Computed values

- tin disulfide (I-42d), bismuth atom occupying a tin lattice site ($\mathrm{Bi_{Sn}}$), 1 out of 10: SCAN+rVV10 (remark: doubtful: it includes the strain energy of another functional's geometry) ΔE$_{sub}$ 1.82 eV
- Hf2NbSb (P4/mmm), Zr substituting for Nb, 1 in 8: BLYP (remark: doubtful: it includes the strain energy of another functional's geometry) ΔE$_{sub}$ -0.07 eV